First-principles data

formula  symmetry  method  Drude plasma frequency [eV]  √⟨v_F²⟩ [×10⁵ m/s]  ρ_0λ product [×10⁻¹⁶ Ω m²]  minimum unscreened plasma frequency [eV]  maximum plasma frequency [eV]  ρλ product along the best axis [×10⁻¹⁶ Ω m²]
Ta4BAs  P4/mcc  r2SCAN  3.63  4.76  19.3  3.37  4.11  16.3
LaSc2Zr  R3m  r2SCAN  3.08  3.04  16.7  1.99  3.50  13.4
Ta4FeSi3  I4/mcm  r2SCAN  2.15  2.87  33.4  1.87  2.62  23.3
ScZn2Ga3  Cmmm  r2SCAN  6.51  9.51  11.7  5.96  6.89  10.7